- (110)-oriented orthorhombic TiGeSi surface (space group F222), film thickness 8.5 Å: DFT (PBEsol) (remark: doubtful: it includes the strain energy of another functional's geometry) E_surf 2.09 J m⁻²